Computed values

- CoH2⁻(g) → CoH(g) + H⁻(g): ωB97M-V//ωB97X-D3(BJ) (remark: not checked against measurements) 0 K dissociation energy 3.05 eV
- gas-phase dissociation CH2tBu⁻ → Me2C=CH2 + CH3⁻, parent molecule: neopentyl radical: ωB97M-V//ωB97X-D3(BJ) (remark: not checked against measurements) 0 K dissociation energy 0.90 eV
- gas-phase dissociation ZnMe(NEt2)⁺ → Zn(NEt2)⁺ + CH3: ωB97M-V//ωB97X-D3(BJ) (remark: not checked against measurements) 0 K dissociation energy 3.23 eV
- SnI4⁻(g) → SnI3(g) + I⁻(g): ωB97M-V//ωB97X-D3(BJ) (remark: not checked against measurements) 0 K dissociation energy 2.01 eV
- gas-phase dissociation AlCl3(NMe3)⁺ (in loosely held pieces) → AlCl2(NMe3) + Cl⁺: ωB97M-V//ωB97X-D3(BJ) (remark: not checked against measurements) 0 K dissociation energy 9.20 eV
- Pt(C2H4)(CO)2⁺ → Pt(C2H4)(CO)⁺ + CO (gas phase): ωB97M-V//ωB97X-D3(BJ) (remark: not checked against measurements; far from the other functionals) 0 K dissociation energy 1.03 eV
- the gas-phase dissociation HfCpH2⁺ → HfCpH⁺ + H: ωB97M-V//ωB97X-D3(BJ) (remark: not checked against measurements) 0 K dissociation energy 3.02 eV
- AlCl3(PH3)⁻(g) → AlCl2(PH3)(g) + Cl⁻(g): ωB97M-V//ωB97X-D3(BJ) (remark: not checked against measurements) 0 K dissociation energy 2.36 eV